First-principles data

compound & space group & case & method & remark & result \\
\hline
Si(100)-(2×1), with one H on each dimer atom & - & band of the bend of SiH bonded to three Si (6 modes per cell) at the reacting site before the step Si-H* + Hf(NEt2)4 → Si-Hf(NEt2)3* + HNEt2, 1.2 nm² cell & rev-vdW-DF2 & - & intensity-weighted centroid of the harmonic frequencies 595 1/cm \\
alpha-GaN & - & nearest-neighbor P_N–As_N pair, charge +1, C1 symmetry, local vibrational mode: the highest of 3, in a phonon gap & PBEsol at r²SCAN's lattice & its lab check passed, but had no case like this & harmonic vibrational frequency 464 1/cm \\
(0001) face of beta-Si3N4 carrying 6.0 NH2 sites and 6.0 NH sites per nm² & - & band of the antisymmetric Si-N stretch of N bonded to Hf and three Si (mixed with the Si-N stretch of NH bonded to Hf and Si; the lower in wavenumber of 2 such; one mode per cell) at the reacting site after the step N-Hf(NH2)(NMe2)2* + NH3 → N-Hf(NH2)2(NMe2)* + HNMe2 (earlier: Hf(NMe2)4 binds at N-H and loses NMe2 as HNMe2, then NH3 replaces the grafted group's NMe2 with NH2, releasing HNMe2), 1.5 nm² per periodic cell & r²SCAN+rVV10 & such values missed their lab check in r2SCAN+rVV10; the product may have lower forms & harmonic frequency 882 1/cm \\
Ru(0001) (clean) & - & band of the bend of CH bonded to two C, Pt and Ru (mixed with the C-C stretch of CH bonded to two C, Pt and Ru; the 2nd highest in wavenumber of 8 such; 2 modes per cell) at the reacting site after the step Pt(MeCp)Me3 → C9H15Pt* + H* (Pt(MeCp)Me3 dissociates at a C-H bond of the ring's methyl), 1.0 nm² per periodic cell & DFT (PBEsol) & such values missed their lab check in r2SCAN+rVV10; the product may have lower forms & intensity-weighted centroid of the harmonic frequencies 1268 1/cm \\
B3 AlAs & - & nearest-neighbor H_i–Be_Al pair, charge 0, C3v symmetry, local vibrational mode: the 2nd highest of 5, 2-fold degenerate & HSE06 at r²SCAN's lattice & - & harmonic frequency calculated in the 64-atom host supercell with one k-point 559 1/cm \\
O/Ir(111) at θ = 1/4 ML, fcc hollow sites, (2×2) & - & band of the bend of CH bonded to two C and Ru (the 6th highest in wavenumber of 6 such; 3 modes per cell) at the reacting site after the step Ru(EtCp)2 → C14H17Ru* + H* (Ru(EtCp)2 dissociates at a C-H bond of an ethyl's CH3), 1.0 nm² per periodic cell & r²SCAN+rVV10 & such values missed their lab check in r2SCAN+rVV10; the product may have lower forms & intensity-weighted centroid of the harmonic frequencies 816 1/cm; ν̃_harm with H replaced by ²H 642 1/cm \\
amorphous SiO2 with 4.1 OH/nm² & - & band of the wag of CH2 bonded to C and Si (mixed with the rock of CH3 bonded to C; one mode per cell) at the reacting site before the step O-H* + O-Si(nPr)Cl2* → (O)2Si(nPr)Cl* + HCl (earlier: Si(nPr)Cl3 binds at O-H and loses Cl as HCl), 1.5 nm² per periodic cell & DFT (PBEsol) & such values missed their lab check in r2SCAN+rVV10; one small patch, and a learned potential made the glass & harmonic frequency 1172 1/cm \\
hydroxylated monoclinic HfO2(-111), with 2.3 terminal OH and 2.3 bridging OH per nm² & - & band of the bend of OH bonded to two Hf (mixed with the bend of CH bonded to two C and Ru; the 2nd highest in wavenumber of 4 such; one mode per cell) at the reacting site after the step O-H* + RuCp2 → O-Ru(C5H5)* + CpH, 1.3 nm² cell & rev-vdW-DF2 & such values missed their lab check in r2SCAN+rVV10; the product may have lower forms & harmonic frequency 923 1/cm \\
pristine Ge(100) in the p(2×2) asymmetric-dimer structure & - & band of the N-C stretch of CH3 bonded to N (mixed with the C-C stretch of CH3 bonded to C; the 3rd highest in wavenumber of 3 such; 3 modes per cell) at the reacting site after the step Hf(NEtMe)4 → Hf(NEtMe)3* + NEtMe*, 1.3 nm² per periodic cell & r²SCAN+rVV10 & the product may have lower forms & intensity-weighted centroid of the harmonic frequencies 997 1/cm \\
monoclinic ZrO2 & #14 & nearest-neighbor N_O–C_O pair, charge +2, at a 3-fold site of O, C1 symmetry, local vibrational mode: the only one, mainly a stretch of N-C & PBEsol at r²SCAN's lattice & its lab check passed, but had no case like this & harmonic vibrational frequency 1709 1/cm \\
3C-GaP & - & nearest-neighbor V_P–N_P pair, charge +3, Cs symmetry, local vibrational mode: the highest of 3, mainly a stretch of Ga-N & r2SCAN meta-GGA & - & harmonic vibrational frequency 564 1/cm; harmonic frequency calculated in the 64-atom host supercell with one k-point 573 1/cm; harmonic frequency ω with nitrogen-15 substituted for the defect's nitrogen-14 atom 547 1/cm \\
ZB InP & - & nearest-neighbor Si_In–C_P pair, charge 0, C3v symmetry, local vibrational mode: the 3rd highest of 6 found about its light atoms, 2-fold degenerate & PBEsol at r²SCAN's lattice & further local modes may be missing & harmonic frequency calculated in the 64-atom host supercell with one k-point 355 1/cm \\